Computed values

compound & space group & case & functional & remark & result & lab value \\
\hline
Ca6GeO8 & No. 225 & neutral O vacancy (6-fold site), vs. pure elements, 30 atoms/cell & r²SCAN & - & formation energy 7.47 eV & - \\
RuSn & No. 221 & neutral Sn vacancy, cell size N_atoms = 32 & r2SCAN0 & doubtful & net spin moment of the cell 0.500 μB; largest spin moment on one atom 0.043 μB & - \\
Ni3Pt5Pd6Al2 & No. 5 & - & HSE06 & doubtful: it includes the strain energy of another functional's geometry & formation energy -0.49 eV/atom & - \\
LuPO4 & I41/a & (001) surface, 5.5 Å film & r²SCAN & - & calculated band gap 5.43 eV & bulk LuPO4 (I41/amd): band gap 8.27 eV (approximate value) \\
orthorhombic beryllium silicon nitride & - & Re on the Si site, 1 out of 8 & PBEsol & - & net spin moment of the cell 1 μB & - \\
CrRh5(010) slab & No. 65 & 16.8 Å slab & r²SCAN & - & density of states within about 0.2 eV of the Fermi level 1.101 states/eV per atom; spin polarisation near the Fermi level 24.62 %; largest spin moment on one atom 2.694 μB & - \\
TiNiAl5 & No. 8 & - & HSE06 & - & density of states within about 0.4 eV of the Fermi level 0.369 states/eV per atom & - \\
CaCuIn2(010) slab & No. 63 & 16.0 Å slab & r²SCAN & - & work function 2.95 eV & - \\
WSi2O6 & C2/c & (001) surface, 4.8 Å film & r²SCAN & - & electron affinity 5.34 eV & - \\
Mn3PtS8 & No. 166 & nanosheet, 1-layer slab & r2SCAN+rVV10 & - & mean distance to the nearest neighbour 2.348 Å; height between the outermost atoms 2.627 Å; lattice constant a 6.775 Å & - \\
Hg2ZnS3 & No. 36 & - & rMS-RPBEl & - & electron effective mass 0.07 m_e & - \\
NaCaCrH6 & No. 216 & neutral Ca vacancy, cell size N_atoms = 36 & vdW-DF & - & net spin moment of the cell 10 μB; largest spin moment on one atom 2.388 μB & - \\
ScSiTe3 & No. 162 & nanosheet, N = 2 layers & rev-vdW-DF2 & - & electron affinity 4.95 eV & - \\
KZn4P3(11-20) slab & No. 166 & 10.0 Å slab & sX-LDA & - & calculated smallest direct gap 1.190 eV & - \\
silver indium telluride & No. 4 & - & r²SCAN & - & mean distance from Te to its 4 nearest neighbours 2.814 Å & - \\
ordered In0.6Ga0.4P0.2Sb0.8(010) slab & No. 44 & 8.8 Å slab & r²SCAN & - & calculated smallest direct gap 0.297 eV & - \\
KCdSbCl6 & P312 & (11-20) surface, 3.4 Å film & PBEsol & - & ionization potential 6.67 eV & - \\
TaMn2B4 & No. 71 & - & vdW-DF2 & - & density of states within about 0.2 eV of the Fermi level 0.361 states/eV per atom; spin polarisation near the Fermi level -6.55 %; largest spin moment on one atom 1.801 μB & - \\
TlSbO4 & No. 65 & - & MS2 & doubtful: the gap is so narrow that the bands may be crossed or inverted & calculated band gap 0.03 eV & - \\
Pd2AuAg2In2 & No. 12 & - & HSE06 & - & density of states within about 0.4 eV of the Fermi level 0.257 states/eV per atom & - \\
MgSc2InN & No. 123 & neutral antisite Sc on the Mg sublattice, cell size N_atoms = 30 & HSE12+SOC & - & density of states within about 0.4 eV of the Fermi level 0.176 states/eV per atom & - \\
Ag2La4HgSn & No. 47 & Pb on the Sn site, 1 out of 4 & HISS & - & density of states within about 0.4 eV of the Fermi level 0.719 states/eV per atom & - \\
L21 ScCu2Ga(110) slab & - & 6.5 Å slab & HISS & - & density of states within about 0.2 eV of the Fermi level 0.317 states/eV per atom & - \\
Zr2Ni3Sn2(11-20) slab & No. 160 & 8.7 Å slab & HSE06 & - & work function 4.11 eV & - \\